* intermetallic Ti₂MoNi (P4/mmm): EAM (force field) C44 87.53 GPa, ν_VRH 0.312, longitudinal wave velocity of the polycrystalline aggregate 5.720 km s⁻¹, speed of sound (shear waves, polycrystal) 2.990 km s⁻¹, θ_D from the mean sound velocity 399.4 K
* Ge₇S₂Se₂Te₃ (Cm): r²SCAN+SOC computed largest gap near E_F 0.346 eV, computed energy gap between occupied and unoccupied states 0.346 eV